{"formula": "Na2Hg2O4", "sg": "P-1, #2", "xc": "GW (G0W0@r²SCAN)", "calculated band gap [eV]": 1.9}